Simulation summary

adsorbate-free GaN(11-20), reaction Al(CH3)3(g) → Al(CH3)2* + CH3* (dissociative adsorption; Al(CH3)2 goes to the N atom and CH3 to the Ga atom) at two bonded surface atoms (bare Ga and bare N), cell cross-section 1.14 nm² parallel to the surface by RPBE//r²SCAN+rVV10 (remark: not checked against measurements) => adsorption energy of the reactant before it reacts (negative values mean binding) -1.10 eV, reaction energy ΔE, separated reactants → product, at the most favorable site found -1.02 eV
H-covered Ir(111) at a coverage of 3.9 H atoms/nm², starting from the clean surface, simulation cell with a 0.76 nm² cross-section parallel to the surface by r²SCAN+rVV10 => q_Ir from Bader analysis before modification, averaged over surface Ir that will bond to 1 added H -0.07 e, mean net atomic charge (Bader) after modification, surface Ir with 1 added H neighbors 0.00 e, average backbond length to Ir before the modification for surface Ir bound to 1 of the added H (intact backbonds only) 2.699 Å, average backbond length to Ir after the modification for surface Ir bound to 1 of the added H (intact backbonds only) 2.725 Å
gaseous GeMeBr, name: bromo(methyl)germanium by CCSD(T)//ωB97X-D3(BJ) (remark: not checked against measurements) => vertical IP 9.07 eV, IE_ad 8.72 eV, electron affinity (vertical) 0.96 eV, adiabatic electron affinity (AEA) 1.14 eV, anion vertical detachment energy 1.28 eV
amorphous HfO2 with 6.7 OH per nm², tetrakis(dimethylamido)hafnium adsorbed on a full inhibitor layer of trichloro(propyl)silane (bound by Si(nPr)Cl3 + H* → SiC3H7Cl2* + HCl; 2.5 per nm²), 1.19 nm² cell by optB88-vdW//r²SCAN+rVV10 (remark: not checked against measurements; one patch of a glass that a learned potential made) => E_ads of the molecule (negative = bound) -1.17 eV
F-loss channel forming WF₄(OH)⁻ in DEA to gaseous WF₅(OH) by PBE0-D3(BJ)//ωB97X-D3(BJ) (remark: not checked against measurements; a ground state's spin is unsure) => 0 K thermochemical threshold energy 2.95 eV
In-Ga-Zn oxide (amorphous, 1:3:6 metal atomic ratio), H atom (neighbours Zn at 1.79 Å (which has 5 O); nearest O at 2.39 and 2.60 Å) with the most spin in its sphere at interstitial H (charge 0; as H on metal; nearest metals Zn at 1.8 Å, Ga at 2.8 Å, Zn at 2.9 Å, Zn at 3.0 Å and Zn at 3.2 Å) by LAK on r²SCAN geometries (remark: a learned potential made the glass; the structure isn't a minimum in HSE06; this form is never the stable one in HSE06) => atomic s spin population ρ_s in the PAW sphere 0.300 electrons
gas-phase dissociation Cr(acac)2⁻ → Cr(acac) + acac⁻, acac: acetylacetonato by ωB97M-V//ωB97X-D3(BJ) (remark: not checked against measurements; spin-contaminated) => D(0 K) 2.76 eV
the gas-phase dissociative electron attachment e⁻ + TeO2(OH)2 → TeO2(OH) + OH⁻ by PBE0-D3(BJ)//ωB97X-D3(BJ) (remark: not checked against measurements) => 0 K thermochemical threshold energy 1.01 eV